Computed values

hydroxylated (0001) surface of α-Al₂O₃ at a bridging OH coverage of 15.3 nm⁻², band of the O-H stretch of OH bonded to two Al (the higher in wavenumber of 2 such; 3 modes per cell) at the reacting site before the step O-H* + HfI4 → O-HfI3* + HI, 1.4 nm² cell by rev-vdW-DF2 (remark: such values missed their lab check in r2SCAN+rVV10) => intensity-weighted average harmonic wavenumber 3732 cm^-1
aqueous cleavage of the In-O bond of [In(OH)3-OSi(OH)3]⁻ (a cluster model of a silicate of In) by H2O2 (keeping its O-O bond), 3 further explicit waters, etchant at 1 mol/L, a path on which the metal first binds the new group by ωB97M-V/C-PCM//B3LYP-D4 (remark: this method missed its lab check; the metal has fewer neighbors than in many solids, so may react far more easily than its film; the metal may hold too few waters; ωB97M-V's barriers on metals are below measured ones; forms with a further bridge, which can be much lower, were left out) => Gibbs free energy barrier at 25 °C (largest rise from the reactants or any preceding minimum) 39.1 kJ/mol, common logarithm of the transition-state theory (TST) rate per bond per second in 1 molar etchant at 25 °C 6.0
MoOCl₄ adsorption complex on clean Rh(111), coverage 1.01 per nm², reacted: split into MoOCl2 (on Rh) and 2 × Cl (on Rh), 2 Mo-Cl bonds opened by rev-vdW-DF2 (remark: the same calculation in r2SCAN+rVV10 missed its lab check; other products may be lower) => reactive adsorption energy from the gas (negative if exothermic) -4.27 eV
wurtzite GaN in P63mc, interstitial Ni, charge +2, spin 1, about C3v symmetry, nucleus: Ga with 4 N at 1.91 to 2.01 Å and 1 Ni at 2.63 Å, 2.63 Å from the atom with the most spin, mean of 3 alike by DD-PBE0 on HSE06 geometries (remark: the isotropic part lacks core polarization) => gallium-69 contact hyperfine constant -5.20 MHz, ⁶⁹Ga anisotropic hyperfine parameter b (A∥ = a + 2b) 0.80 MHz
asymmetric 35.4° grain boundary (1 -4 1)/(-11 -4 5) (Σ27) in L12 Al3Sc by r2SCAN meta-GGA => maximum interstitial hole radius, hole centre to nearest atom centre 2.42 Å
Si-doped InP (F-43m, 7.3×10²⁰ cm⁻³, 3.7% of In sites substituted), periodic array of neutral dopants, at the undoped r2SCAN+rVV10 lattice, no spin-orbit coupling by r2SCAN meta-GGA (remark: not checked against measurements; the sampled k-points may miss some valleys) => Fermi level position above the CBM (pristine host, same electron density, compensating jellium) 0.945 eV
intermediate in the aqueous cleavage of the Si-O bond of SiH-O at a corner of the cage Si4O6, whose other corners bear H (a cluster model of hydrogen silsesquioxane) by HF with H3O⁺, 3 further explicit waters, etchant at 1 mol/L, its parts already together, associative path; at this point: adduct by B3LYP-D4/C-PCM => Si(central)–O(leaving) bond length 1.739 Å, d(Si–F) of the new bond 1.772 Å, ∠(new bond, bond to LG) 88 °
4H-SiC in P63mc, As on Si's site next to a vacancy of C, in its lowest form at each charge by HSE06 hybrid DFT (remark: its two charges lie on unlike sites or axes; a charge isn't stable at this strain; not checked against measurements) => defect level E(+1/0) − E_v, (001) biaxial strain of -2% 2.401 eV
Li₅Sn₂ in R-3m, r2SCAN structure by LAK => average carrier speed at the Fermi level 9.41 ×10⁵ m/s
aminated (001) surface of monoclinic HfO₂ with 3.8 bridging NH₂ and 3.8 bridging OH groups per nm², surface Hf atom (bonded to 5 O and N, and to N of the adsorbate; 1.2 Å below the adsorbate-free surface's top heavy atom) beside intact adsorbed aniline, coverage 0.95 per nm² by r2SCAN on r2SCAN+rVV10 geometries (remark: the surface is metastable, as it has a lower form) => Bader atomic charge q(Hf) in the electronic ground state 2.59 e, Hf Bader charge (core-hole state, incl. hole charge) 2.71 e
Si(100)-(2×1) with H-Si-Si-H surface dimers (one H per dimer atom), (2,4-dimethylpentadienyl)(ethylcyclopentadienyl)ruthenium adsorbed, 1.18 nm² cell by transition-state theory on optB88-vdW//r2SCAN+rVV10 (remark: not checked against measurements; crowded by its periodic images) => molecular desorption activation energy from the local Arrhenius slope at 250 °C 0.76 eV, lg(k_des/s⁻¹), molecular desorption, T = 150 °C 8.7, lg(k_des/s⁻¹), molecular desorption, T = 250 °C 10.5, lg(k_des/s⁻¹), molecular desorption, T = 350 °C 11.6, lg(k_des/s⁻¹), molecular desorption, T = 450 °C 12.4
ZrSi2 in Cmcm, B on Si's site, the 4c Si site whose nearest neighbor is Si at 2.60 Å by RPBE + defect scattering theory (remark: not checked against measurements; may not be converged with the cell's size) => orientationally averaged specific residual resistivity (dilute limit) 2.15 μΩ cm per at.%
reaction ReOF₃(g) + e⁻ → ReF₃(g) + O⁻(g) by ωB97M-V//ωB97X-D3(BJ) (remark: not checked against measurements) => E_th (thermochemical, 0 K) 4.52 eV
polar Pca2₁ phase of ZrO₂ with 6.25 cat.% Ga and 6.25 cat.% Nb, stress-free, one quasi-random Zr28Ga2Nb2O64 cell, uniform polarization reversal through the tetragonal structure by r2SCAN+rVV10 (remark: not checked against measurements) => switching barrier E_b 20.5 meV per formula unit, energy of the switched state relative to the initial state, with the dopant sites unchanged 3.0 meV per formula unit, half of the polarisation reversal 2P_s along the c-axis 48.8 μC/cm²
TiSi₂ in Fddd, V_Si–N complex, N next to 1 Si and 3 Ti, including the vacancy's formation, N taken from N2 gas, removed Si referred to the pure element by r2SCAN+rVV10 on rescaled r2SCAN geometries (remark: not checked against measurements) => energy of solution ΔE_sol (ZPE not included) 1.89 eV, impurity solution energy after r2SCAN zero-point correction 1.90 eV
gas-phase reaction MnCl(CO)5 → Mn(CO)5 + Cl by ωB97M(2)//PBE0-D3(BJ) => bond dissociation enthalpy at 298 K 303.4 kJ/mol
unsupported 7-cation-layer slab model of the (01-12) surface of α-Ga₂O₃ (corundum, R-3c), indexed on a 5.0 × 5.0 × 13.4 Å cell, bare by r2SCAN+rVV10 (remark: not checked against measurements; the k-mesh can miss a band edge) => E_vac − E_CBM(bulk) at the surface with the higher vacuum level 5.14 eV, bulk-referenced electron affinity (lower-vacuum-level side) 3.82 eV
antimony-doped β-Ga₂O₃ (C2/m) at a doping level of 9.5×10²⁰ cm⁻³ (2.5% of the gallium sites), periodic array of neutral dopants, site beside 6 O, at the undoped r2SCAN lattice, site symmetry m, no spin-orbit coupling by HSE06 on r2SCAN geometries (remark: not checked against measurements) => CB group velocity divided by that of the pristine host, corrected for supercell folding and taken at the level one electron per impurity atom would reach 0.93, unfolded conduction band (CB) weight at the Fermi level for an electron density equal to the dopant density 86 %, site-projected CB weight on Sb (at the filling level for 1 electron/dopant) 2.6 %, contribution of the replaced host atom to the conduction band before doping, at the Fermi level for one electron per dopant 1.3 %
reaction PbO₂(g) → PbO(g) + O(g) by PBE0-D3(BJ)//ωB97X-D3(BJ) (remark: not checked against measurements) => BDE(0 K) 1.65 eV
polar orthorhombic (Pca2_1) Hf₀.₅Zr₀.₅O₂, Gd on 6.25% of cation sites, Ce on 3.12% of cation sites, compensating O vacancies on 1.56% of O sites, stress-free, one quasi-random Zr15Hf14Gd2CeO63 cell, single domain, axis 1 the long one and 3 along the polarization as counted from fluorite by DFT (PBEsol) (remark: not checked against measurements) => elastic stiffness C44 78 GPa, elastic stiffness C55 74 GPa, elastic stiffness C66 106 GPa
HfN in Fm-3m, Co migration by the vacancy mechanism, on Hf's site, paired with a vacancy of Hf, rich limits set by the pure elements or spontaneous vacancies, ignoring other compounds by PBEsol on r2SCAN geometries (remark: the same calculation in r2SCAN missed its lab check; diffusion in real samples may be far faster) => diffusion activation energy at the equilibrium vacancy concentration under Hf-rich conditions 4.91 eV, diffusion activation energy at the equilibrium vacancy concentration under N-rich conditions 3.01 eV
gas-phase reaction GeI4 + H2O → GeI3(OH) + HI by PBE0-D3(BJ) (remark: not checked against measurements; the barrier from the reactants' complex may be much higher) => ΔH^‡ at 298 K for one step, referenced to isolated reactants 95.9 kJ/mol, activation entropy at 298 K and 1 bar for a single step, relative to separated reactants -137 J/(mol K)
product complex of the gas-phase ligand exchange Rh(cod)Cp + AlH3 → RhH(cod) + AlH2Cp, singlet; cod: 1,5-cyclooctadiene by ωB97X-D3(BJ) => length of the Rh–C bond that is cleaved in the reaction 3.49 Å, Rh–C Mayer BO (bond cleaved in the reaction) 0.02, length of the Al–H bond that is cleaved in the reaction 1.82 Å, Al–H Mayer BO (bond cleaved in the reaction) 0.45, r_Rh–H (bond formed during the reaction) 1.67 Å, Mayer bond order of the new Rh–H bond made by the reaction 0.51
vacancy-compensated Zn-doped Pca2₁ ZrO₂, Zn on 6.25% of cation sites and vacancies on 3.12% of O sites, stress-free, one quasi-random Zr30Zn2O62 cell by r2SCAN+rVV10 => one third of the trace of the static dielectric tensor at fixed strain 26.6, static dielectric constant along the long a axis at fixed strain 21.0, clamped static relative permittivity along b 26.4, ε_cc(0) at fixed strain, c being the polar axis 32.6